Computed values

HSE gives TlVOF4 (P21/c) a calculated smallest direct band-gap energy Eg,dir of 3.46 eV and a calculated band gap with SOC of 3.42 eV.

HSE gives Sc(CN2)F (Amm2) a calculated smallest direct band-gap energy Eg,dir of 4.06 eV, a ρ of 2.73 g/cm^3 and a formation energy ΔEcp relative to the most competing phases of 139 meV atom⁻¹.

HSE predicts that CsLuS2 (P6_3/mmc) has a calculated smallest direct band-gap energy Eg,dir of 3.92 eV and a ρ of 5.52 g/cm^3.

HSE gives AgAlWO5 (Cc) a calculated smallest direct band-gap energy Eg,dir of 3.69 eV.

As measured, Li2S (Fm-3m) has a density of 1.66 g/cm³. HSE predicts that antifluorite Li2S (Fm-3m) has a calculated smallest direct band-gap energy Eg,dir of 5.39 eV, a ρ of 1.67 g/cm^3 and a formation energy ΔEcp relative to the most competing phases of -753 meV atom⁻¹.

r2SCAN+rVV10 gives RbN3 (Cmcm) a calculated smallest direct band-gap energy Eg,dir of 4.78 eV.

HSE gives Li3AgTe4 (Pnma) a calculated smallest direct band-gap energy Eg,dir of 1.73 eV.

HSE predicts that CsNb2HO5 (I41md) has a calculated smallest direct band-gap energy Eg,dir of 4.07 eV.